First-principles data

[r²SCAN] interstitial-type Cl defect near the boundary of a SiO2 layer on Si3N4, amorphous SiO2 layer, 2.5 Å away from interface 2, bonded to 1 nitrogen when the charge is +1 and to 1 silicon when it is -1 (remark: one site in one model; one charge is only metastable; its depth differs with its charge; the same calculation in HSE06 missed its lab check): Et − Ev (+1/0), a-Si3N4 = -0.42 eV